First-principles data

We ran HSE06 on a boron–carbon defect pair (B<sub>Si</sub>–C<sub>i</sub>) in Si (silicon) (charge 0, spin 1/2, about C2v symmetry, nucleus: Si with 1 C at 1.87 Å and 3 Si at 2.34 to 2.44 Å, 1.87 Å from the atom with the most spin, mean of 2 alike) (remark: the isotropic part lacks core polarization) and found that its principal ²⁹Si hyperfine value (smallest in size) is 27.6 MHz, its principal ²⁹Si hyperfine value (middle in size) is 28.7 MHz and its principal ²⁹Si hyperfine value (largest in size) is 30.1 MHz.